{"compound": "W substituting for Si at the (113) twin boundary in C54 TiSi2", "system": "substituting on the most open Si site, one solute atom per 0.72 nm², with a the shortest axis and c the longest", "method": "DFT (r2SCAN)", "remark": "not checked against measurements", "segregation energy from a substitutional site in bulk TiSi2 (negative if bound) [eV]": -1.81}